V4Ga2C (space group Fd-3m) / r2SCAN meta-GGA / mean Bader basin volume (V): 10.6 Å³ / mean Bader basin volume (Ga): 15.9 Å³ / mean Bader basin volume (C): 12.3 Å³
C6H4Br2O2S (space group Cc) / r²SCAN+rVV10 / mean Bader basin volume (C): 8.8 Å³ / mean Bader basin volume (H): 6.0 Å³ / mean Bader basin volume (O): 13.5 Å³ / mean Bader basin volume (S): 24.1 Å³ / mean Bader basin volume (Br): 35.8 Å³